Computed values

compound & space group & system & functional & remark & result \\
\hline
W$_{2}$GeSiO$_{8}$ & Pmmm & - & DFT-PBE & - & DOS within ~0.4 eV of E$_{F}$ 0.318 states/eV per atom \\
Bi$_{3}$ZnN & Pm$\bar{3}$m & - & DFT-PBE & - & volume 24.4 A^3/atom \\
Ga$_{2}$Al$_{2}$AsSb$_{3}$ & R3m & -1.5% uniaxial strain along [0001] & DFT-PBEsol & - & volume 27.0 A^3/atom \\
PdAuSn$_{8}$ & C222 & +2% biaxial strain in the (001) plane & DFT-PBEsol & doubtful: the k-mesh, or the interpolation on it, may be too coarse & DOS within ~0.2 eV of E$_{F}$ 0.432 states/eV per atom \\